1. T-phase (P42/nmc) Hf0.5Zr0.5O2 (112) film with 8 layers of metal ions and vacuum on both sides, indexed on a 3.6 × 3.6 × 5.2 Å cell, Hf and Zr in alternate planes, with 5 H2O taken up on each face per 37 Å² cell: PBEsol on r²SCAN+rVV10 geometries (remark: the same calculation in r2SCAN+rVV10 missed its lab check; it may have no barrier to the lower form; rough, as the bare film leaves this phase; only metastable) energy change from the bare film (per H2O taken up, negative if favorable) -1.049 eV
2. freestanding nanosheet of polar Pmn2_1-phase HfO2 with (011) faces and 5 cation layers, indexed on a 3.4 × 5.1 × 3.8 Å cell, with 1 HF taken up on each face per 43 Å² cell, faces named by its polarization as cut: PBEsol on r²SCAN+rVV10 geometries (remark: not checked against measurements; the film left that phase as it relaxed, and what it became depends on the search; rough, as the bare film leaves this phase) energy change from the bare film (per HF taken up, negative if favorable) -2.041 eV
3. slab model of the orthorhombic Pca21 ZrO2 (010) surface (free-standing, 4 cation layers), polar axis c, with 2 × (O replaced by 2 F) on each face per 27 Å² cell: one-shot HSE06 on r²SCAN+rVV10 orbitals and geometries (remark: not checked against measurements; the bare film is only metastable; it may have no barrier to the lower form; only metastable) energy change from the bare film (per O replaced by 2 F, taking up HF and giving off H2O, negative if favorable) -2.263 eV, change in ionisation energy from the bare film (from the bulk band edge, mean of both faces) 1.23 eV